DFT results

When Rb2Li2ThO4 (space group C2/m) is calculated with HSE06 hybrid DFT, the calculated bandgap is 4.99 eV. We ran PBEsol+DMFT on MoZr₇ (space group #123) and found that its largest paramagnetic-state d-shell local moment at long times is 0.130 Bohr magnetons, its max. instantaneous d moment is 1.779 Bohr magnetons and its mass enhancement factor is 1.017. When OSnTi₂ (space group #65) is calculated with LDA+SOC, the DOS near EF (about ±0.2 eV) is 0.409 states/eV per atom and the avg. Fermi velocity vF is 3.548 10⁵ m/s. We ran OFR2 on CuGa₂LiSe₄ (space group #121) and found that its formation energy from the elements is -0.72 eV per atom. We ran GGA-PBEsol on GaO (gallium(II) oxide) (space group #44) and found that its V/N is 15.3 Å³ per atom. We ran mBEEF on CFe₂Si₂Y₂ (space group #12) (under 6 GPa) and found that its V/N is 14.6 Å³ per atom. When Nb2MoSi6 (space group C222) is calculated with r2SCAN meta-GGA, the density ρ is 5.881 g/cm³, the mean distance to the closest neighbouring atom is 2.551 angstrom, the a-axis lattice constant is 4.716 angstrom, the unit cell dimension b is 8.251 angstrom, the unit cell dimension c is 6.534 angstrom and the average of the 10 shortest interatomic distances from the Nb site is 2.682 angstrom. When BiCdK₂SbSr (space group #24) is calculated with GGA-PBEsol (remark: without LO-TO splitting), the highest phonon wavenumber at q = 0 (without LO–TO splitting) is 162 cm-1. When Ag₂Al₃PdZr₃ (space group #189) is calculated with HSE06 hybrid DFT, the formation energy from the elements is -0.50 eV per atom. We ran DFT-LDA on NaLi2GaI4 (space group I4/mmm) and found that its bulk modulus K is 24 GPa. We ran rVV10 on CrGa₂Se₄ (space group #164) (in the CrGa₂S₄ lattice) and found that its DOS near EF (about ±0.2 eV) is 0.511 states/eV per atom, its degree of spin polarisation around EF is 9.29 % and its largest local spin magnetic moment μ_spin is 2.787 Bohr magnetons. We ran GGA-PBEsol on CuSc3As2Te2 (space group P-4m2) and found that its bulk modulus K is 56 GPa. We ran r2SCAN meta-GGA on Sr₂AlNbO₆ (strontium aluminum niobate) (space group #225) (+0.8% uniaxial strain parallel to [110]) and found that its static dielectric constant ε0 is 26.3. Measurements on unstrained Sr2AlNbO6 (Fm-3m) find a static permittivity of 25 (ceramic, microwave frequency). We ran PET-OMAD-S (machine-learned potential) on Ge₃Mg₄Sr (space group #123) and found that its elastic stiffness coefficient c44 is 32.05 GPa, its Poisson's ratio (Voigt–Reuss–Hill average) is 0.224, its longitudinal wave velocity of the polycrystalline aggregate is 4.893 km s⁻¹, its transverse acoustic velocity vT in polycrystalline form is 2.918 km s⁻¹ and its Debye temperature from elastic constants is 341.5 K. When MgIr2Sn2 (space group P-3m1) (+1.5% biaxial strain in the (11-20) plane) is calculated with r2SCAN meta-GGA (remark: without LO-TO splitting), the highest phonon wavenumber at q = 0 (without LO–TO splitting) is 300 cm-1. When Ga3AlP2As2 (space group Fmm2) (+1.8% shear strain between [010] and [001]) is calculated with GFN1-xTB (tight binding), the strain energy is 0.917 meV/atom and the shear stress is 0.729 GPa. We ran GGA-PBEsol on Ca₄SSe₃ (space group #65) and found that its formation energy from the elements is -2.09 eV per atom. When cubic CsHgCl3 (space group Pm-3m) is calculated with SevenNet-0 (machine-learned potential), the lowest zone-center optical phonon frequency (negative if imaginary) is 26.16 cm-1. When Cl₆IrLiTl₂ (space group #87) is calculated with GGA-PBEsol, the density ρ is 5.925 g/cm³, the mean distance to the closest neighbouring atom is 2.526 angstrom, the a-axis lattice constant is 6.697 angstrom and the average of the 12 shortest interatomic distances from the Tl site is 3.456 angstrom. When CTa₂V (space group #194) is calculated with PBEsol+DMFT, the largest paramagnetic-state d-shell local moment at long times is 0.840 Bohr magnetons, the max. instantaneous d moment is 2.099 Bohr magnetons and the mass enhancement factor is 1.478. We ran rev-vdW-DF2 on Ag₃Cu (space group #221) (remark: without LO-TO splitting) and found that its highest phonon wavenumber at q = 0 (without LO–TO splitting) is 185 cm-1. We ran PET-OMat-S (machine-learned potential) on GaAl3BAs5 (space group R3m) (-1.5% biaxial strain in the (0001) plane) and found that its V/N is 21.2 Å³ per atom. When As₂Na₂Sn (space group #164) is calculated with PBEsol+SOC, the formation energy from the elements is -0.13 eV per atom. When NaGaSi (space group P63/mmc) is calculated with GGA-PBEsol, the lowest zone-center optical phonon frequency (negative if imaginary) is 50.51 cm-1. When AuKPRb (space group #11) is calculated with GGA-PBEsol (remark: doubtful), the static dielectric constant ε0 is 13.2. We ran r²SCAN+D3(BJ) on HfMoS₆Ta (space group #156) (in the TaTiMoS₆ lattice) (remark: without LO-TO splitting) and found that its highest phonon wavenumber at q = 0 (without LO–TO splitting) is 451 cm-1. We ran r2SCAN meta-GGA on Ba₂H₆Zn (space group #164) (remark: without LO-TO splitting) and found that its highest phonon wavenumber at q = 0 (without LO–TO splitting) is 1226 cm-1. When chalcopyrite AgAlS2 (space group I-42d) (+1% uniaxial strain along [001]) is calculated with r2SCAN meta-GGA, the mean transverse strain ε_trans is -0.401 %. We ran r2SCAN meta-GGA on Ba₂CuGe₆Pt (space group #38) and found that its V/N is 21.4 Å³ per atom. When Mg₂Pd₃Sc (space group #123) is calculated with WC, the formation energy from the elements is -0.79 eV per atom. We ran GGA-PBEsol on Rh₄RuTi₅ (space group #123) (remark: without LO-TO splitting) and found that its highest phonon wavenumber at q = 0 (without LO–TO splitting) is 295 cm-1. We ran rVV10 on SnSc2Se4 (space group R-3m) and found that its polycrystalline shear modulus in the Voigt-Reuss-Hill approximation is 18.85 GPa, its E_VRH is 48.62 GPa, its elastic stiffness coefficient c11 is 82.86 GPa, its elastic stiffness coefficient c12 is 27.36 GPa and its elastic stiffness coefficient c13 is 20.43 GPa.